| Crystal | Symmetry | Method | Remark | Result |
|---|---|---|---|---|
| Sc₃Mg₂Pd₂ | C2/m | r²SCAN | metallic, and in good metals electrons carry most of the heat | ratio of bulk modulus to shear modulus 2.30; longitudinal wave velocity 4.83 km s⁻¹; shear-wave speed cs 2.54 km s⁻¹; mean sound velocity vm 2.84 km s⁻¹; θ_Debye 307 K; amorphous limit of the lattice thermal conductivity 0.73 W/(m K) |
| ScZr2Co2 | P4/mbm | r²SCAN | - | density of electronic states at εF 0.92 per eV per atom |
| Ra₂AuInO₄ | P4/mmm | r²SCAN | - | effective mass of electrons 0.28 m_e |
| Cs₂LiCeBr₆ elpasolite | - | r2SCAN+U | - | formation energy from the elements -2.11 eV atom⁻¹ |
| NbPd2Zn | P4/mmm | r²SCAN | - | mean Nb Bader volume 14.3 Å^3; mean Pd Bader volume 17.2 Å^3; mean Zn Bader volume 11.3 Å^3 |
| YbAuIn | P-62m | r²SCAN | - | Yb 5d projected DOS at the Fermi level (states/eV per Yb atom) 0.71; Yb 4f projected DOS at the Fermi level (states/eV per Yb atom) 1.19; Au 5d projected DOS at the Fermi level (states/eV per Au atom) 0.080; In 5s projected DOS at the Fermi level (states/eV per In atom) 0.038; In 5p projected DOS at the Fermi level (states/eV per In atom) 0.60 |
| ZnScInTe₃ | Pnma | r2SCAN with spin–orbit coupling | - | spin splitting ΔEVB 0.00 meV; spin-splitting coefficient αVB 0.00 eV Å; conduction-band spin splitting 0.00 meV; CB spin-splitting coefficient α 0.00 eV Å |
| BaIrO₂ | Cmcm | r²SCAN | - | Ba 5d projected DOS at the Fermi level (states/eV per Ba atom) 0.030; Ir 5d projected DOS at the Fermi level (states/eV per Ir atom) 0.56; O 2p projected DOS at the Fermi level (states/eV per O atom) 0.15 |
| neptunium(IV) selenite | P2₁/c | r²SCAN | - | magnetic moment per atom 0.33 μB per atom |
| HfCrZn₁₁ | C2/m | r²SCAN | - | nearest-neighbour spacing d(Zn–Zn) 2.52 Å; first-neighbor distance r(Cr–Zn) 2.56 Å; first-neighbor distance r(Hf–Zn) 3.01 Å |
| ScMgPd₄Ga₂ | R-3m | r²SCAN | - | hyperbolic bandwidth 0.00 eV; mean ε2 over 800–2500 nm (interband only, no Drude term) 28 |
| La₂Rh₃Al₅ | Ibam | r²SCAN | - | density of electronic states at εF 0.54 per eV per atom |
| Ti₃NbN₄ | Pm-3m | r²SCAN | - | 450 nm reflectance 52 %; 550 nm reflectance 81 %; 633 nm reflectance 90 %; 650 nm reflectance 91 % |
| C₁₃H₁₄N₄S | Pc | HSE06 | - | computed minimum direct energy gap 4.15 eV; computed E_gap with SO coupling 4.15 eV |
| Mn₃O₂F₄ | C2/m | r2SCAN+U shifted to the HSE06 gap | - | long-wavelength limit of the optical refractive index n∞ 1.97; high-frequency relative permittivity 3.90; n at 589 nm 2.25; optical anisotropy Δn in the long-wavelength limit 0.590; birefringence at 589 nm 0.962; direct absorption edge (α = 1 μm⁻¹) 2.21 eV |
| HfZr₃C₂Sb₂ | P3m1 | r²SCAN | - | mean Hf Bader volume 13.5 Å^3; mean Zr Bader volume 13.8 Å^3; mean C Bader volume 15.3 Å^3; mean Sb Bader volume 28.6 Å^3 |
| Ba4Pt2Br | R-3m | r2SCAN+rVV10 | - | mean Ba Bader volume 36.7 Å^3; mean Pt Bader volume 41.9 Å^3; mean Br Bader volume 42.3 Å^3 |
| Nd2Mo4O15 | P-1 | r²SCAN | - | ratio of bulk modulus to shear modulus 2.74; longitudinal wave velocity 3.97 km s⁻¹; shear-wave speed cs 1.97 km s⁻¹; mean sound velocity vm 2.21 km s⁻¹; θ_Debye 264 K; amorphous limit of the lattice thermal conductivity 0.71 W/(m K) |
| Ag2MnGeS4 | Pna21 | r²SCAN | - | hole eff. mass (b direction) 0.73 m_e; hole mass parallel to the c-axis 1.6 m_e; mh* (∥ a) 12 m_e |
| Ti₂O₃F | Pnnm | HSE06 | - | computed band gap Eg 1.10 eV |
| La₄IrTeS₂ | P2/m | r2SCAN+rVV10 | - | intraband plasma frequency 2.39 eV; RMS Fermi velocity 3.17 ×10⁵ m/s; ρ0λ product 30.1 ×10⁻¹⁶ Ω m²; lowest plasma frequency ωp 1.87 eV; max. plasma freq. 2.85 eV; figure of merit ρλ along the optimal transport axis 22.4 ×10⁻¹⁶ Ω m² |
| Ba₄CdRu₃O₁₂ | C2/m | r²SCAN | - | computed band gap Eg 0.62 eV |
| Ba2Ag2Zn | C2/m | r²SCAN | - | mean Ba Bader volume 32.0 Å^3; mean Ag Bader volume 34.9 Å^3; mean Zn Bader volume 26.1 Å^3 |
| YAuZn₄ | P-6m2 | r²SCAN | - | intraband plasma frequency 5.08 eV; RMS Fermi velocity 7.18 ×10⁵ m/s; ρ0λ product 15.0 ×10⁻¹⁶ Ω m²; lowest plasma frequency ωp 4.73 eV; max. plasma freq. 5.71 eV; figure of merit ρλ along the optimal transport axis 12.8 ×10⁻¹⁶ Ω m² |